With r²SCAN+rVV10, we obtain for the reaction O-H* + HfCl4 → O-HfCl3* + HCl at a full inhibitor layer of benzoic acid (bound by PhCOOH + OH* → C7H5O2* + H2O; 3.4 per nm²), less one molecule per cell, on amorphous SiO2 with 4.1 OH per nm² (1.45 nm² cell) (remark: one patch of a glass that a learned potential made; the slab has a lower form) a reacting H–Cl bond distance at the saddle point of 1.33 angstrom, a reacting Hf–O bond distance at the saddle point of 2.03 angstrom, a reacting O–H bond distance at the saddle point of 1.63 angstrom and a reacting Hf–Cl bond distance at the saddle point of 2.83 angstrom.
With r²SCAN+rVV10, we obtain for the reaction [C4H9O3P]H* + MoO2Cl2 → [C4H9O3P]MoO2Cl* + HCl at a full inhibitor layer of butylphosphonic acid (bound by BuPO3H2 + OH* → PC4H10O3* + H2O; 1.4 per nm²) on amorphous WO3 with 4.1 OH per nm² (a model of tungsten's native oxide) (1.46 nm² cell) (remark: one patch of a glass that a learned potential made) a reacting H–Cl bond distance at the saddle point of 1.44 angstrom, a reacting Mo–O bond distance at the saddle point of 2.36 angstrom, a reacting O–H bond distance at the saddle point of 1.36 angstrom and a reacting Mo–Cl bond distance at the saddle point of 2.67 angstrom.
Calculations on the reaction O-H* + WOCl4 → O-WOCl3* + HCl at a full inhibitor layer of (dimethylamino)trimethylsilane (bound by SiMe3(NMe2) + H* → SiC3H9* + C2H7N; 2.7 per nm²) on amorphous Al2O3 with 7.2 OH per nm² (1.11 nm² cell) with r²SCAN+rVV10 (remark: one patch of a glass that a learned potential made; the slab has a lower form) yield a reacting H–Cl bond distance at the saddle point of 1.41 angstrom, a reacting W–O bond distance at the saddle point of 1.90 angstrom, a reacting O–H bond distance at the saddle point of 1.46 angstrom and a reacting W–Cl bond distance at the saddle point of 3.13 angstrom.
Calculations on the reaction O-H* + MoO2Cl2 → O-MoO2Cl* + HCl at a full inhibitor layer of 3-hexyne (bound by hexyne + H* → C6H11*; 2.8 per nm²), less one molecule per cell, on OH-covered wurtzite CoO(0001) (5.7 bridging OH/nm²) as a model for the native oxide on Co (A = 1.40 nm² per cell) with r²SCAN+rVV10 yield a reacting H–Cl bond distance at the saddle point of 1.50 angstrom, a reacting Mo–O bond distance at the saddle point of 1.89 angstrom, a reacting O–H bond distance at the saddle point of 1.25 angstrom and a reacting Mo–Cl bond distance at the saddle point of 3.31 angstrom.